DFT results

Task: estimate the DFT-r2SCAN result for Na₂AgTlBr₅Cl (P1).
Answer: ω_max(Γ) of the simulation cell 183.6 cm^-1 and E_mix (ref. Na₂AgTlCl₆ and Na₂AgTlBr₆, both R3) 2.264 meV/atom

Q: What does DFT-HSE06 give for Hg2Zn5S5Te2 (R3m)?
A: The volume per atom is 24.1 Å³ per atom.

Task: estimate the HSEsol result for NiRu₃Cu₈ (P3̄m1) (lattice fixed to that of Co₃NiCu₈).
Answer: near-Fermi-level density of states (DOS, window half-width ≈ 0.4 eV) 0.372 states/eV per atom

Task: estimate the DD-r2SCANH result for MgLi2SiSe4 (Pmn21).
Answer: calculated lowest direct band-gap energy E_dir 4.343 eV

Q: What does BEEF-vdW give for Ag₂ZnGeS₂Te₂ (Fmm2)?
A: The volume per atom is 27.3 Å³ per atom.

Task: estimate the DFT-r2SCAN result for ordered K₀.₅Rb₁.₅PdO₂ (Cm).
Answer: volume per atom 17.5 Å³ per atom

Q: What does r2SCAN+rVV10 give for Zr₃Pb (P6₃/mmc)?
A: The near-Fermi-level density of states (DOS, window half-width ≈ 0.2 eV) is 0.816 states/eV per atom.

Task: estimate the WC result for Ag₃Cd (Pm3̄m) (lattice fixed to that of Ag₃In).
Answer: lowest Γ-point phonon frequency excluding acoustic modes (imaginary reported as negative) 104.6 cm^-1

Task: estimate the DFT-PBEsol result for WRu₃ (P4/mmm).
Answer: ρ_0λ averaged over transport directions 5.725 10⁻¹⁶ Ω m², in-plane ρλ product 4.783 10⁻¹⁶ Ω m², ρ_0λ along c 9.448 10⁻¹⁶ Ω m², ν_H 0.287, longitudinal sound velocity v_l (polycrystalline) 6.192 km s⁻¹ and transverse wave speed c_T in a polycrystalline solid 3.382 km s⁻¹

Q: What does DFT-HSE06 give for Sc₃SbBi₂ (P3̄m1) (lattice fixed to that of Y₃SbBi₂)?
A: The calculated band gap E_g is 0.00 eV.

Task: estimate the DFT-PBEsol result for V2CuS4 (Imm2) (at 5 GPa).
Answer: volume per atom 16.4 Å³ per atom

Task: estimate the DFT-r2SCAN result for InBN₂ (P4̄m2) (P = 4.5 GPa).
Answer: unit-cell parameter a 2.911 angstrom, c-axis length 4.640 angstrom, ρ 6.487 g cm⁻³, nearest-neighbor distance averaged over all atoms 1.772 angstrom, minimum first-shell distance around B 1.662 angstrom and longest B–X distance (X = first-shell neighbor) 1.662 angstrom